Simulation summary

Calculations on Au1 Ba2 Ga1 Te5 in Cmc2_1 with r2SCAN+rVV10 yield a field gradient Vzz (Ga) of -1.93 ×10²¹ V/m², a field gradient's asymmetry (Ga) of 0.30, a quadrupole coupling size (Ga) of 7.97 MHz and a highest NQR line (Ga) of 4.04 MHz.
Calculations on Fe2 Ga1 O4 in C2/c with r2SCAN+U yield a field gradient Vzz (Ga) of 1.08 ×10²¹ V/m², a field gradient's asymmetry (Ga) of 0.77, a quadrupole coupling size (Ga) of 4.45 MHz and a highest NQR line (Ga) of 2.44 MHz.
Calculations on Ti3Cu4In2 in P-3m1 with r2SCAN meta-GGA yield an interband ε2 (0.5 eV) of 37, an interband ε2 (0.75 eV) of 33, an interband ε2 (1 eV) of 25, an interband ε2 (1.25 eV) of 22, an interband ε2 (1.5 eV) of 24 and an interband ε2 (2 eV) of 19.
With r2SCAN meta-GGA, we obtain for La2Ir4Ga3Sn in P-4m2 a unscreened plasma energy of free electrons of 3.77 eV, a least unscreened plasma energy over polarisations of 2.87 eV, a lowest plasmon of 13.40 eV, a plasmonic quality −ε1/ε2 at 633 nm of 0.04, a sunlight absorbed by an opaque piece of 43 % and a daylight through a 10 nm film of 23 %.
With HSE06 hybrid DFT, we obtain for F6 I2 Sb1 in P-1 a calculated least direct gap of 1.22 eV, a calculated band gap with spin-orbit coupling of 1.20 eV and a calculated least direct gap with spin-orbit coupling of 1.24 eV.
Calculations on Sc3Ge2 in P4/mbm with r2SCAN meta-GGA yield a plasma frequency of 3.04 eV, a rms Fermi velocity of 2.81 ×10⁵ m/s, a resistivity times mean free path of 16.3 ×10⁻¹⁶ Ω m², a lowest plasma frequency of 1.89 eV, a highest plasma frequency of 3.48 eV and a resistivity times mean free path along best axis of 12.5 ×10⁻¹⁶ Ω m².
With r2SCAN+U, we obtain for graftonite-type manganous phosphate in P2_1/c an energy above hull of 0.0 meV/atom and a density of 3.76 g/cm³. In experiments on Mn3(PO4)2 (phase not stated), the density is 3.798 g/cm³ (X-ray cell).
With r2SCAN+rVV10, we obtain for Na3Sc3ZrTe8 in R-3m a nearest neighbours (Sc–Te) of 2.93 Å, a nearest neighbours (Zr–Te) of 2.94 Å and a nearest neighbours (Na–Te) of 3.17 Å.
Calculations on ZrCo in Pnma with r2SCAN meta-GGA yield a quadrupole coupling size (Co) of 36.0 MHz and a highest NQR line (Co) of 7.46 MHz.
With r2SCAN+rVV10, we obtain for UBr2F2 in C2/m an other spins edge below the valence band top of 1.22 eV and an other spins edge above the conduction band bottom of 0.88 eV.
Calculations on CaZr4Se8 in R-3m with r2SCAN+rVV10 yield a volume of 25.9 Å³/atom.
Calculations on Br3 Ga1 La3 in Pm-3m with r2SCAN+rVV10 yield a nearest neighbours (La–Br) of 3.05 Å and a nearest neighbours (La–Ga) of 3.05 Å.